DFT results

According to DFT-PBEsol, Pd2GeSi (space group Pmc21) (-1.5% biaxial strain in the (001) plane) has a lattice constant a of 3.466 Å, a lattice constant b of 6.054 Å, a lattice constant c of 5.724 Å, a density of 8.672 g/cm³, a mean distance to the nearest neighbour of 2.453 Å and a shortest distance from Si to its first shell of neighbours of 2.426 Å. According to DFT-PBEsol, a freestanding sheet of ordered Cd0.5Hg0.5Br2 has a lattice constant a of 3.999 Å, a lattice constant b of 6.936 Å, a mean distance to the nearest neighbour of 2.780 Å and a height between the outermost atoms of 3.148 Å.